amorphous form of Ga2O3, O atom (bonded to 3 Ga; 2.82 Å from the defect) at interstitial H (charge -1; as H on metal; nearest metals Ga at 1.6 Å, Ga at 2.0 Å, Ga at 3.1 Å, Ga at 3.6 Å and Ga at 3.6 Å) by r2SCAN (remark: such values missed their lab check; a learned potential made the glass; usually not the lowest form at this charge) -> C_Q(¹⁷O) 4.85 MHz, electric-field-gradient (EFG) asymmetry η 0.19
amorphous indium gallium oxide with an atomic In:Ga ratio of 1:5, O atom (bonded to 2 In and 2 Ga at 1.93 to 2.24 Å), defect-free, quenched sample 8 by LAK on r2SCAN geometries (remark: such values missed their lab check; a learned potential made the glass) -> C_Q(¹⁷O) -1.94 MHz
a-In–Ga–Zn–O with cation ratio In:Ga:Zn = 3:2:1, O atom (bonded to 3 In; 2.78 Å from the defect) at an O vacancy with one H 2.0 Å away (charge -1; as H on metal; the missing O was bonded to 3 In and 1 Ga; the metals nearest to the vacant site are Ga at 1.8 Å, In at 1.8 Å, In at 2.2 Å, In at 2.4 Å and Ga at 3.8 Å) by HSE06 on r2SCAN geometries (remark: such values missed their lab check; a learned potential made the glass; it may ionize in a larger cell; metals trap two of the electrons, and in HSE06 such forms are almost never as stable as charge +1) -> C_Q(¹⁷O) 5.76 MHz
amorphous gallium zinc oxide with an atomic Ga:Zn ratio of 2:1, O atom (bonded to 2 Ga and 1 Zn; 3.51 Å from the defect) at interstitial H (charge -1; as H on metal; nearest metals Ga at 1.6 Å, Ga at 3.3 Å, Ga at 3.4 Å, Ga at 3.5 Å and Ga at 3.5 Å) by LAK on r2SCAN geometries (remark: such values missed their lab check; a learned potential made the glass; usually not the lowest form at this charge) -> C_Q(¹⁷O) 4.88 MHz